First-principles data

- Y2Ni2Sn (Immm, No. 71), (010)-oriented surface, 11.1 Å film: HSE12 E_vac − EF 3.6 eV
- LaIrGe (P213, No. 198), (001)-oriented surface, 9.7 Å film: MS-PBEl E_vac − EF 3.3 eV